r2SCAN molecular dynamics run on α-quartz SiO2(0001) with 9.7 F per nm², recoil ejection of SiF2 from the surface, SiF2 launched as a whole with 17.83 eV along the outward normal, its Si having 2 bonds to surface O and lying 1.29 Å below the outermost atom, 1.44 nm² surface cell, T = 0 K, single trajectory (remark: may be off, as the trajectory didn't conserve energy well) finished: force on the SiF2 group directed back towards the surface at 235.35 fs = -0.59 eV/Å, force on the SiF2 group directed back towards the surface at 295.35 fs = 0.63 eV/Å, force on the SiF2 group directed back towards the surface at 361.56 fs = 0.21 eV/Å